Calculated properties

| Compound | Space group | Case | Theory | Wire-grid extinction ratio at 365 nm [dB] | Wire-grid transmittance at 365 nm [%] |
|---|---|---|---|---|---|
| Y3Pt3InSb2 | Imm2, no. 44 | - | Meep, on r2SCAN | 26.9 | 66 |
| Cu8Si29Se11 | Pmm2, no. 25 | gap: HSE06, wavelength: 365, period: 100, width: 30, height: 150 | Meep, on r2SCAN | 31.6 | 58 |